Simulation summary

hcp Y in P63/mmc / r²SCAN / average imaginary part of the interband relative permittivity (800–2500 nm) 25